{"formula": "YSbSe4", "sg": "P21/m", "xc": "r²SCAN+rVV10", "atomic volume [Å^3/atom]": 26.2}